HSE06+D3 gives monoclinic LaBi2Te2I5 (P21/m, monoclinic) a computed smallest direct gap of 1.26 eV, a mass per unit volume of 6.37 g cm⁻³ and an energy relative to competing phases of 36 meV atom⁻¹. r2SCAN+rVV10 gives orthorhombic Na5PS4I2 (Amm2, orthorhombic) a computed smallest direct gap of 2.78 eV. HSE06 gives malayaite (CaSnSiO5) a computed smallest direct gap of 5.46 eV, a mass per unit volume of 4.50 g cm⁻³ and an energy relative to competing phases of 3 meV atom⁻¹. As measured, it has a density of 4.3 g/cm³ (malayaite). r2SCAN+rVV10 predicts that tetragonal Na2ZnTiSe4 (I-42m, tetragonal) (spin polarisation off) has a computed smallest direct gap of 1.77 eV. HSE06+D3 predicts that orthorhombic Rb2P2S6 (Immm, orthorhombic) has a computed smallest direct gap of 2.75 eV, a mass per unit volume of 2.76 g cm⁻³ and an energy relative to competing phases of -65 meV atom⁻¹. HSE06 gives monoclinic ZrV2O6F2 (C2/m, monoclinic) a computed smallest direct gap of 4.21 eV. HSE06 gives cubic ordered BaZr0.5Ti0.5O3 (Fm-3m, cubic) a computed smallest direct gap of 3.87 eV. HSE06 gives tetragonal La2BiO4Br (P4mm, tetragonal) a computed smallest direct gap of 3.17 eV. r2SCAN+rVV10 predicts that Li2Tl2SiTe4 (Ibam) has a computed smallest direct gap of 1.46 eV. r2SCAN predicts that orthorhombic KOCN (Amm2, orthorhombic) has a computed smallest direct gap of 4.92 eV. r2SCAN+U predicts that tetragonal MnF2 (P42/nmc, tetragonal) has a computed smallest direct gap of 4.06 eV. In experiments on MnF2 (rutile, P42/mnm), the band gap is 9.0 eV. r2SCAN+rVV10 gives Sc2Se2S (R-3m) a computed smallest direct gap of 2.10 eV. HSE06 gives triclinic LaBi(BO3)2 (P1, triclinic) a computed smallest direct gap of 5.21 eV. r2SCAN predicts that monoclinic BaB4O7 (P2/c, monoclinic) has a computed smallest direct gap of 5.71 eV. HSE06 predicts that Cu2MgSiSe4 (I-4) has a computed smallest direct gap of 2.20 eV, a mass per unit volume of 4.61 g cm⁻³ and an energy relative to competing phases of 11 meV atom⁻¹. In the lab, Cu2MgSiSe4 (phase not stated) shows a density of 4.676 g/cm³ (single crystal, orthorhombic, calculated from X-ray cell). HSE06 gives trigonal Tl2Al2Sb2O7 (P-3m1, trigonal) a computed smallest direct gap of 4.23 eV, a mass per unit volume of 5.66 g cm⁻³ and an energy relative to competing phases of 12 meV atom⁻¹.